DFT-HSE06 run on CsCo2AsBr8 (space group R-3, rhombohedral) finished: theoretical least direct gap = 3.26 eV